Simulation summary

Compound, Method, ΔEf referenced to the same atom in the Si crystal [eV]
"Si⁰–Si²⁺–O pathway for silicon migration in model H of the Si(110)–SiO₂ interface (case 9: r_Si–Si = 2.36 Å, θ_Si–O–Si = 122°)", "HSE06 (CP2K, on relaxed structures, arrangements: 3, auxiliary basis: admm-tz2p)", 2.87